Calculated properties

crystal & method & remark & result \\
\hline
non-crystalline Ge₁₀P₅Se₇₈Te₇ & r²SCAN+rVV10 & a learned potential made the glass & electronic dielectric constant 7.95; static dielectric constant 12.1 \\
non-crystalline Ge₄₃S₃₆Si₂₁ & r²SCAN+rVV10 & a learned potential made the glass & harmonic heat capacity (500 K) 0.487 J/(g K); harmonic heat capacity (600 K) 0.495 J/(g K) \\